- Nb6GaSn [Pm-3, cubic]: PET-MAD-S 1.6 (machine-learned potential) volume 18.0 Å³/atom
- Sn8Ge7Si [P3m1, trigonal]: r2SCAN volume 28.7 Å³/atom
- MgZnIn2 [R-3m, rhombohedral]: AM05 (remark: doubtful) mean Fermi velocity 11.58 10⁵ m/s
- Sr3Sc2O6 [I4/mmm, tetragonal]: mBJ calculated band gap 4.65 eV